{"formula": "indium zinc oxide (amorphous, 2 In per 1 Zn)", "case": "Zn atom (neighbours O at 1.92, 1.94, 1.96 and 2.09 Å; nearest metal Zn at 2.97 Å; 2.47 Å from the defect) at interstitial H (charge +1; as a hydroxyl; nearest metals Zn at 2.4 Å, Zn at 2.5 Å, Zn at 2.5 Å, In at 2.8 Å and Zn at 2.9 Å)", "xc": "DFT (r2SCAN)", "remark": "not checked against measurements; a learned potential made the glass; without the cell's charged background, about 0.2 eV higher per unit of positive charge; with the core hole its sign may differ", "Zn 1s binding energy shift without final-state effects, relative to the Zn average in the defect-free film [eV]": 0.08, "initial-state ΔBE(Zn 1s) vs. the same atom without the defect [eV]": 0.55}
{"formula": "amorphous In-Ga-Zn oxide (In:Ga:Zn = 1:3:6)", "case": "Zn atom (neighbours O at 1.96, 1.98, 2.07 and 2.24 Å; H at 1.68 Å; nearest metal Zn at 2.74 Å; 1.68 Å from the defect) at two interstitial H from a split H2 (charge 0; as one H on metal and a hydroxyl; the metals nearest to either H are Zn at 1.7 Å, Zn at 1.8 Å, Ga at 2.3 Å, Zn at 2.5 Å and In at 2.7 Å)", "xc": "DFT (r2SCAN)", "remark": "not checked against measurements; a learned potential made the glass; with the core hole its sign may differ", "Zn 1s binding energy shift without final-state effects, relative to the Zn average in the defect-free film [eV]": 0.16, "initial-state ΔBE(Zn 1s) vs. the same atom without the defect [eV]": 0.00}